Computed values

## interstitial O in a stack of orthorhombic Hf0.5Zr0.5O2 between W(001) electrodes with 6.0 more O per nm², 1.9 Å from the outermost atomic plane of the electrode at interface 1, 7.5×10¹³ cm⁻²
r2SCAN results
remark: one site in one model; the defect moves or rebonds away from this site
ΔN_Bader of the electrode due to the defect (positive for electrons gained): -1.02
d(O–Zr), shortest bond of the O atom: 2.04 angstrom
QTAIM atomic charge of O: -1.28 e

## O site occupied by F in a stack of amorphous HfO₂ between two Ti₃AlC(001) contacts, interface 1, a-HfO₂ side, 8.6 Å from the electrode's surface plane, site bonded to 3 Hf, 7.2×10¹³ /cm²
r2SCAN results
remark: one site in one model
ΔN_Bader of the electrode due to the defect (positive for electrons gained): 0.07
QTAIM atomic charge of F: -0.81 e
d(F–Hf), shortest bond of the F atom: 2.15 angstrom

## Al_Zr in the TiN(001)/m-ZrO₂(010)/TiN(001) stack with 5.5 excess O per nm², in monoclinic ZrO₂, 3.4 Å from the outermost electrode layer at interface 1, site with 7 O nearest neighbours, areal density 9.2×10¹³ cm⁻²
r2SCAN results
remark: one site in one model; the defect moves or rebonds away from this site
ΔN_Bader of the electrode due to the defect (positive for electrons gained): -0.35
d(Al–O), shortest bond of the Al atom: 1.75 angstrom
QTAIM atomic charge of Al: 2.59 e

## interstitial O in a stack of amorphous Al₂O₃ sandwiched between Mo(110) electrodes, with an excess of 6.2 O per nm², 3.5 Å from the electrode's outer plane at interface 1, in the amorphous Al₂O₃, 8.9×10¹³ per cm²
HSE06 results
remark: one site in one model; the defect moves or rebonds away from this site
ΔN_Bader of the electrode due to the defect (positive for electrons gained): -1.02
d(O–Al), shortest bond of the O atom: 1.75 angstrom
QTAIM atomic charge of O: -1.71 e

## an O vacancy in a stack of orthorhombic Hf0.5Zr0.5O2 between TiN(111) electrodes with 5.6 more O per nm², 1.3 Å from the electrode's outer plane at interface 2, at a site bonded to 3 Ti + 1 Zr, 6.3×10¹³ per cm²
LAK results
remark: one site in one model
ΔN_Bader of the electrode due to the defect (positive for electrons gained): 0.79

## TiN(001)/a-HfO₂/TiN(001) stack with an interstitial F, 1.7 Å from the outermost atomic plane of the electrode at interface 1, 8.6×10¹³ cm⁻²
HSE06 results
remark: one site in one model
ΔN_Bader of the electrode due to the defect (positive for electrons gained): -0.47
QTAIM atomic charge of F: -0.80 e

## oxygen vacancy in TaN(001)/a-Al₂O₃/TaN(001) stack with 4.8 extra O atoms per nm², 2.0 Å from the terminating plane of the electrode at interface 2, local bonding 1 Al + 1 Ta, density per area 8.0×10¹³ cm⁻²
LAK results
remark: one site in one model; only metastable here
ΔN_Bader of the electrode due to the defect (positive for electrons gained): 0.66

## V_O in an Mo(110)/m-HfO₂(010)/Mo(110) stack with 5.6 extra O atoms per nm², in monoclinic HfO₂, 4.4 Å from the outermost electrode layer at interface 1, site with 4 Hf nearest neighbours, areal density 9.4×10¹³ cm⁻²
r2SCAN results
remark: one site in one model
ΔN_Bader of the electrode due to the defect (positive for electrons gained): 0.01
smallest Hf-Hf separation across the vacancy: 3.35 angstrom

## O interstitial in an W(110)-electroded amorphous HfO₂ stack, 2.2 Å from the outermost atomic plane of the electrode at interface 2, 8.8×10¹³ cm⁻²
HSE06 results
remark: one site in one model; includes another atom's leaving its site
ΔN_Bader of the electrode due to the defect (positive for electrons gained): -0.95
QTAIM atomic charge of O: -1.35 e

## O site occupied by H in a stack of amorphous Al₂O₃ between two TiN(001) contacts, 1.9 Å from the terminating plane of the electrode at interface 1, local bonding 3 Al + 1 Ti, density per area 8.6×10¹³ cm⁻²
LAK results
remark: one site in one model; includes another atom's leaving its site
ΔN_Bader of the electrode due to the defect (positive for electrons gained): 0.77
QTAIM atomic charge of H: -0.84 e

## interstitial O in a stack of amorphous HfO2 between TaN(001) electrodes with 4.8 more O per nm², 2.2 Å from the electrode's outer plane at interface 1, 8.0×10¹³ per cm²
r2SCAN results
remark: one site in one model
ΔN_Bader of the electrode due to the defect (positive for electrons gained): -1.06
d(O–Ta), shortest bond of the O atom: 1.99 angstrom
QTAIM atomic charge of O: -1.25 e

## H interstitial in an W(110)-electroded amorphous Al₂O₃ stack, 8.7 Å from the electrode's outer plane at interface 1, in the amorphous Al₂O₃, 8.8×10¹³ per cm²
HSE06 results
remark: one site in one model; another charge is nearly as low; unstable Bader basins
ΔN_Bader of the electrode due to the defect (positive for electrons gained): 0.42
QTAIM atomic charge of H: 0.64 e

## O vacancy in a sandwich of monoclinic HfO₂(010) between Pt(111) electrodes, 2.1 Å from the terminating plane of the electrode at interface 2, local bonding 3 Hf + 1 Pt, density per area 9.4×10¹³ cm⁻²
PBEsol results
remark: one site in one model
ΔN_Bader of the electrode due to the defect (positive for electrons gained): 0.78